the reaction MoO2NCl* → MoO2N* + Cl* on Mo/N-terminated β-Mo2N(001); harmonic transition-state theory on r2SCAN+rVV10//rev-vdW-DF2 (remark: the same calculation in rev-vdW-DF2 missed its lab check on barriers); log10 of the forward rate constant in s⁻¹ at 200 °C: 11.5; log10 of the forward rate constant in s⁻¹ at 300 °C: 11.7; log10 of the forward rate constant in s⁻¹ at 400 °C: 11.9; log10 of the reverse reaction rate per site in s⁻¹ at unit coverages and 300 °C: 9.9
cadmium metal in P63/mmc, (0001) intrinsic stacking fault with ...ABABCBCB... stacking; LDA on r2SCAN geometries (remark: not checked against measurements); planar fault energy: 34.8 mJ/m²
the gas-phase dissociative electron attachment e⁻ + FeF(CO) → Fe(CO)⁻ + F; B2GP-PLYP-D3(BJ)//ωB97X-D3(BJ) (remark: not checked against measurements; spin-contaminated); thermochemical threshold E_th(0 K): 5.03 eV
tantalum metal in Im-3m, in tension along [210], other stresses relaxed; r2SCAN meta-GGA; stored elastic energy at 1% elongation: 0.9 meV atom⁻¹; stored elastic energy at 2.5% elongation: 5.6 meV atom⁻¹; stored elastic energy at 5% elongation: 22.3 meV atom⁻¹; stored elastic energy at 7.5% elongation: 47.6 meV atom⁻¹; stored elastic energy at 10% elongation: 78.7 meV atom⁻¹; stored elastic energy at 12.5% elongation: 113.0 meV atom⁻¹
the aqueous oxidation of the Si-Si bond of Si(SiH3)(OH)2-SiH3 (a cluster model of silicon) by H2O2 with HF, 3 further explicit waters, etchant at 1 mol/L, its parts already together, multistep oxidation; ωB97M-V/SMD//B3LYP-D4 (remark: this method missed its lab check; the change with temperature is unreliable); activation free energy at 80 °C (largest rise from the reactants or any earlier minimum): 100.3 kJ mol⁻¹; log10 of the per-bond transition state theory rate in s⁻¹ at 80 °C with 1 M preformed etchant complex: -2.0
hydroxylated monoclinic HfO2(-111), with 2.3 terminal OH and 2.3 bridging OH per nm², surface O atom (bonded to Hf, and to Hf of the adsorbate; accepting an H bond from O; 0.1 Å above the adsorbate-free surface's top heavy atom) beside the adsorbed product of the step O-H* + Hf(MeCp)2Me(OMe) → O-Hf(MeCp)2(OMe)* + CH4, coverage 0.76 per nm²; r2SCAN on r2SCAN+rVV10 geometries (remark: the product may have lower forms); atoms-in-molecules (AIM) charge on O in the ground state: -1.25 e; Bader charge of O with the core hole (hole charge included): -0.76 e
a-Ga-Zn-O (cation ratio Ga:Zn = 1:2), metal atom (of those within 4 Å) whose 1s level changes most at interstitial H (charge +1); r2SCAN meta-GGA (remark: such values missed their lab check; a learned potential made the glass; most sites include a lasting rearrangement of the glass); average magnitude of C_Q(⁷¹Ga) over 5 such Ga sites: 14.0 MHz; minimum absolute ⁷¹Ga quadrupolar coupling constant C_Q among 5 sites where that atom is Ga: 9.1 MHz; ⁷¹Ga nuclear quadrupole coupling constant C_Q (largest absolute value, 5 sites with Ga in that position): 21.6 MHz; standard deviation (1σ) of the magnitude of the ⁷¹Ga quadrupolar coupling constant C_Q over 5 sites where that atom is Ga: 5.6 MHz
dissociation of gaseous ScCl2(NCO) into ScCl2 and NCO; CCSD(T)//ωB97X-D3(BJ) (remark: not checked against measurements); BDE at 0 K: 5.61 eV
indium gallium zinc oxide in P2/m, Se substitutional on O, with its cations ordered, on the O site with 2 Ga + 2 Zn neighbours at a mean 2.03 Å, net spin 1 μB at charge +3 and 0 μB at charge +2, in a metastable form at charge +3; DD-r2SCAN (remark: one charge is never the lowest (negative U); the carrier changes its orbital on the way; from an extrapolated curve; such barriers missed their lab check, and real ones can be far lower); classical e⁻ capture barrier (CCD curve crossing, q_initial = +3): 0.89 eV
wolfram in Im-3m, Pd_W at the 1/2⟨111⟩ edge dislocation, Burgers vector 1/2⟨111⟩, line along ⟨112⟩, glide plane (110), one defect per 7.7 Å of line; RPBE on PBEsol geometries (remark: the same calculation in r2SCAN missed its lab check); defect–dislocation interaction energy, with attraction counted as positive: 1.23 eV
SiO2(101) surface (α-cristobalite) bearing 4.9 OH/nm² as single silanols, reaction O-Mo(NtBu)2(NMe2)* + H → O-Mo(NtBu)2(NMeCH2)* + H2 (hydrogen abstraction by a radical; following O-H* + Mo(NtBu)2(NMe2)2 → O-Mo(NtBu)2(NMe2)* + HNMe2; the grafted Mo is bonded to one O of the surface), 1.63 nm² cell; HSE06-D3(BJ)//r2SCAN+rVV10 (remark: not checked against measurements; no saddle was found); maximum uphill energy along the full pathway through desorption, from any state to any later one: 0.07 eV
single W-for-Se substitution in a freestanding 2H-WSe2 monolayer strained in plane to ε_xx = ε_yy = +4%; dielectric-dependent range-separated hybrid r2SCAN; stable charge state at midgap Fermi level: 0.00 e; maximum stable charge state: 1 e; smallest stable q (signed): -1 e
diamond cubic elemental silicon, pair made of substitutional Zn and substitutional As, charge +1, spin 1, about C3v symmetry, nucleus: Si with 4 Si at 2.33 to 2.36 Å, 3.86 Å from the atom with the most spin, mean of 3 alike; PBEsol on HSE06 geometries (remark: the ground state is unsure; probably depends on the cell's size); Voronoi atomic spin population ρ: 0.015 electrons
CH2NC adsorbed on (10-11)-oriented ε-TaN terminated by nitrogen atoms; rev-vdW-DF2; closest C(ads)–Ta(surf) contact: 2.06 Å; closest N(ads)–Ta(surf) contact: 2.12 Å; max. C-N bond length (adsorbate): 1.42 Å; max. C-H bond length (adsorbate): 1.10 Å
amorphous In-Ga-Zn oxide (In:Ga:Zn = 10:1:1), In atom (bonded to 6 O; 3.54 Å from the defect) at an O vacancy (charge +2; the missing O was bonded to 4 In; nearest metals In at 2.3 Å, In at 2.4 Å, In at 2.4 Å, In at 2.8 Å and In at 3.4 Å); HSE06 on r2SCAN geometries (remark: such values missed their lab check, which had only other elements; a learned potential made the glass; the sign means little, as η is near 1); quadrupole coupling constant C_Q of ¹¹⁵In: -121 MHz
gas-phase ion-pair formation e⁻ + GeH3(SMe) → GeH2(SMe)⁺ + H⁻ + e⁻; B2GP-PLYP-D3(BJ)//ωB97X-D3(BJ) (remark: not checked against measurements); thermochemical threshold E_th(0 K): 9.80 eV
TiO2 (anatase, 8 f.u.) with Ti partially replaced by 2 In and 1 W, lowest arrangement found, stress-free, space group P1; r2SCAN+rVV10 (remark: not checked against measurements); shortest crystallographic axis length: 3.837 Å; intermediate unit-cell length: 3.848 Å; longest unit-cell edge: 9.966 Å; V/Z: 36.78 Å³; maximum atomic displacement from ideal positions: 0.23 Å
HfSiO4 in I41/amd, vacancy of Hf, net spin 2 μB at charge +2 and 1 μB at charge +1, in a metastable form at charge +1; DD-r2SCAN (remark: such values missed their lab check); vertical emission energy for recombination of a conduction band electron with the defect in charge state +2: 5.42 eV; E_abs for electron photoemission to the conduction band from q = +1 (vertical): 8.50 eV; vertical photoluminescence energy for hole capture at charge +1: 0.09 eV; vertical hole photoionization energy of the defect in charge state +2: 3.16 eV
electron-impact cracking of HONO gas to N(OH)⁺ + O + 2e⁻, parent molecule: nitrous acid; ωB97M-V//ωB97X-D3(BJ); thermochemical threshold E_th(0 K): 15.23 eV
LN in R3c, LiNbO3-type structure, in shear on (01-12) along [01-1-1], other stresses relaxed; HSE06 on r2SCAN geometries (remark: on a coarse k-mesh that may miss the band edges); energy gap E_g at the strain of maximum r2SCAN stress: 4.55 eV
w-Al0.83Sc0.17N:Lu with Lu at 2.08% of cation sites, stress-free, one quasi-random Al39Sc8LuN48 cell, single domain; r2SCAN+rVV10 (remark: this method missed its lab check); d33: 10.7 pm/V; d31: -4.2 pm/V; d15: -2.9 pm/V; substrate-clamped piezoelectric response d33,f along c: 6.96 pm/V
the reaction Ru(C2H5)Cp(CO)2* + O* → Ru(C2H5)Cp(CO)* + CO2* on Ru(10-15); harmonic transition-state theory on rev-vdW-DF2 (remark: this method missed its lab check on barriers; a lower path, on which other bonds change too, may exist; a much lower path may exist); log10 of the site-normalized forward rate constant in s⁻¹ at unit coverages, 200 °C: -10.2; log10 of the site-normalized forward rate constant in s⁻¹ at unit coverages, 300 °C: -6.1; log10 of the site-normalized forward rate constant in s⁻¹ at unit coverages, 400 °C: -3.2; log10 of the reverse reaction rate per site in s⁻¹ at unit coverages and 300 °C: -13.7
a-InGaZnO (In:Ga:Zn = 1:2:1), O atom (of those within 4 Å) whose 1s level changes most at an O vacancy (charge +2); r2SCAN with half a core hole (remark: such values missed their lab check; a learned potential made the glass; some sites include a lasting rearrangement of the glass); ⟨E_onset⟩ of the O K edge (mean of 16 sites, σ_abs = 0.25 Mb, broadening 1 eV, aligned to exp. ZnO peak): 532.10 eV; 16-site minimum of the O K-shell photoabsorption threshold E_th (0.25 Mb crossing, 1 eV smearing, calibrated to the experimental ZnO peak position): 530.82 eV; onset energy E_onset of the O K absorption edge at 0.25 Mb (largest of 16 site values, 1 eV broadening, calibrated against the measured ZnO peak): 533.00 eV; variability (1 SD) of the O K-edge absorption threshold across 16 sites: 0.58 eV; centroid of the O K-edge X-ray absorption spectrum between 528 and 548 eV, broadened by 1 eV, aligned to the experimental peak of ZnO and averaged over 16 sites: 538.88 eV; O K-edge NEXAFS centroid position over 528–548 eV, lowest among 16 sites, after broadening by 1 eV and aligning to the peak measured for ZnO: 538.29 eV
tetragonal barium titanium oxide in P4mm, Fe substitutional on Ba, in the growth that favours it most, with chemical potentials relative to the elements of 0 eV for Fe and -3.99 eV for Ba; r2SCAN with HSE06 band edges (remark: the perfect host is probably unstable at 0 K; not checked against measurements); defect formation energy of the +2 charge state for E_F at the valence band edge: -2.04 eV; defect formation energy of the +1 charge state for E_F at the valence band edge: -0.98 eV; defect formation energy of the 0 charge state for E_F at the valence band edge: 1.23 eV; energy of defect formation with the Fermi level at the gap centre: 0.68 eV
a-InGaZnO (In:Ga:Zn = 5:1:6), O atom (bonded to 2 In, 1 Ga and 1 Zn; 2.70 Å from the defect) at an O vacancy holding two H (charge 0; as two H on metals; the missing O was bonded to 3 In; nearest metals In at 2.0 Å, In at 2.4 Å, In at 2.5 Å, In at 2.6 Å and In at 3.1 Å); r2SCAN meta-GGA (remark: not checked against measurements; a learned potential made the glass; includes a lasting rearrangement of the glass; with the core hole its sign may differ); O 1s XPS binding energy shift (initial-state approximation) referenced to the mean of all O sites in the defect-free film: 0.63 eV; initial-state ΔBE(O 1s) vs. the same atom without the defect: -0.01 eV
clean MgO(100) slab, C atom (in C5H7O2; bonded to H and 2 C) of reacted acetylacetone (enol) (split into C5H7O2 (on Mg) and H (on O)), coverage 0.71 per nm²; r2SCAN ΔSCF on r2SCAN+rVV10 geometries (remark: not checked against measurements; other products may be lower); C 1s BE shift (ref. C bound to H and 2 C in Hacac vapor): -1.78 eV; initial-state part of the C 1s shift (relative to C bonded to H and 2 C in gaseous Hacac): -0.82 eV; final-state (screening) part of the C 1s shift (relative to C bonded to H and 2 C in gaseous Hacac): -0.96 eV
added Rh atom in a-SiCN:H (H content 39 at.%), mean over cells' lowest sites; DD-PBE0 on r2SCAN geometries (remark: not checked against measurements; the glass is a bond-switching model); transition level ε(3+/2+) measured from the VBM: 0.44 eV; transition level ε(2+/1+) measured from the VBM: 0.66 eV; transition level ε(1+/0) measured from the VBM: 2.86 eV; transition level ε(0/1-) measured from the VBM: 3.11 eV
amorphous Ga-Zn oxide (Ga:Zn = 1:5), Zn atom (bonded to 5 O; 3.62 Å from the defect) at an O vacancy holding one H (charge -1; as H on metal; the missing O was bonded to 4 Zn; nearest metals Zn at 1.7 Å, Zn at 2.1 Å, Zn at 2.2 Å, Zn at 2.7 Å and Ga at 3.1 Å); HSE06 on r2SCAN geometries (remark: such values missed their lab check; a learned potential made the glass; it may ionize in a larger cell; metals trap two of the electrons, and in HSE06 such forms are almost never as stable as charge +1; the sign means little, as η is near 1); electric quadrupole interaction constant C_Q(⁶⁷Zn): 21.6 MHz
O vacancy near the interface of SiO2 on 4H-SiC, polar (0001)/(000-1) faces, 3.5 Å into the amorphous SiO2 from interface 1, the Si face, (0001), of 4H-SiC against SiO2, total charge 0, reaction: Si-Si + H2 → Si-H + H-Si; r2SCAN+rVV10 + transition-state theory with a kT/h prefactor (remark: one path at one site in one model; not checked against measurements); base-10 logarithm of the zero-point-corrected forward rate in s⁻¹ at 125 °C: -8.9; base-10 logarithm of the zero-point-corrected forward rate in s⁻¹ at 400 °C: 0.2; log10(k_rev/s⁻¹) with zero-point energy correction at 125 °C: -23.1; log10(k_rev/s⁻¹) with zero-point energy correction at 400 °C: -8.1
O3 adsorbed on bare Ti(0001), coverage 0.84 per nm², reacted: split into 3 × O (on Ti), 2 O-O bonds opened; r2SCAN+rVV10 (remark: the slab's magnetism is unchecked; the slab's magnetism is probably much exaggerated); shortest bond length between an O atom of the adsorbate and an Ti atom of the surface: 1.90 Å
amorphous Si3N4 with 4.3 NH2 and 4.3 NH per nm², C atom (bonded to 3 H and C) of intact adsorbed butanal, coverage 0.86 per nm²; PBEsol ΔSCF on r2SCAN+rVV10 geometries (remark: not checked against measurements; one small patch, and a learned potential made the glass; the surface is metastable, as it has a lower form; at best metastable, as a reacted form is lower); core-level C 1s binding-energy shift (relative to C bonded to 3 H and C in gaseous butanal): -1.15 eV
amorphous Al2O3 with 7.2 OH per nm², reaction [C3H7O]* + MoO2Cl2 → Cl* + [C3H7O]MoO2Cl at a full inhibitor layer of isopropanol (bound by iPrOH + OH* → C3H7O* + H2O; 3.6 per nm²), 1.11 nm² cell, gas at 10 Pa; transition-state theory on HSE06-D3(BJ)//r2SCAN+rVV10 (remark: not checked against measurements; from a constrained structure, not a true saddle; one patch of a glass that a learned potential made; the constraint may raise the top; the slab has a lower form; the true top may be higher; with estimated vibrations); log10 of the rate constant from the adsorbed state in s⁻¹ at 400 °C: 8.7